Calculated properties

Crystal & Symmetry & Method & Remark & E$_{mix}$ (ref. SnSi$_3$O$_8$ and SnHf$_3$O$_8$, both Immm) [meV/atom] \\
\hline
SnHfSi2O8 & Imm2 & DFT (PBE) & doubtful: the cell and its end members may not have kept one structure & 64.11 \\